DFT results

Nb2RhTe6 [C2/m] was studied in r²SCAN+rVV10, where its volume equals 26.5 Å³/atom.

Bi4HgS7 [Cm] was studied in r²SCAN+rVV10, where its mean Bader charge (Bi) equals 1.37 e, its mean Bader charge (Hg) equals 0.60 e and its mean Bader charge (S) equals -0.87 e.

Pd6Zn5Al [Immm, orthorhombic] was studied in DFT (r2SCAN), where its volume equals 14.0 Å³/atom.

Within DFT (r2SCAN), RbSr2IO6 [R-3, rhombohedral] is found to have a nearest neighbours (I–O) of 1.89 Å, a nearest neighbours (Sr–O) of 2.48 Å and a nearest neighbours (Rb–O) of 2.75 Å.

Within DFT (r2SCAN), Y4Mg3Al [R-3m, rhombohedral] is found to have a reflectance (450 nm) of 55 %, a reflectance (550 nm) of 53 %, a reflectance (633 nm) of 52 % and a reflectance (650 nm) of 52 %.

KBaAmWO6 [F-43m] was studied in DFT (r2SCAN), where its sizes of spin moments (with spin-orbit coupling, Am) equals 5.08 μB and its net spin moment (with spin-orbit coupling) equals 5.81 μB per formula unit.

MnZrO3 [R3c] was studied in hybrid DFT (HSE06), where its sizes of the largest moments within atomic spheres (Mn) equals 4.18 μB.

Within DFT (r2SCAN), Ni5RuRh6 [Cmmm, orthorhombic] is found to have a mean Bader basin volume (Ni) of 10.4 Å³, a mean Bader basin volume (Ru) of 13.4 Å³ and a mean Bader basin volume (Rh) of 14.3 Å³.

Within DFT (r2SCAN), Pd3Ag [Cmmm, orthorhombic] is found to have a mean Bader basin volume (Pd) of 15.6 Å³ and a mean Bader basin volume (Ag) of 14.9 Å³.

Within r²SCAN+U shifted to the HSE06 gap, MnSeO3 [P21/c, monoclinic] is found to have a refractive index at long wavelengths of 1.87, an electronic permittivity of 3.48, a refractive index at 589 nm of 1.90, a birefringence at long wavelengths of 0.057, a birefringence at 589 nm of 0.065 and a Abbe number of 31.

Within r²SCAN+U+rVV10, Tl3FeCl6 [Cmc21, orthorhombic] is found to have an energy of formation of -1.09 eV/atom.

Within r²SCAN+U+rVV10 shifted to the HSE06 gap, CsLaCo2Br8 [R-3, rhombohedral] is found to have an onset of direct absorption at 1 per μm of 3.94 eV, a computed onset above band gap of 0.23 eV, an onset of direct absorption at 10 per μm of 4.68 eV, a direct absorption at 589 nm of 0.00 per μm and an efficiency of an ideal solar cell 0.5 μm thick by direct absorption of 0.1 %.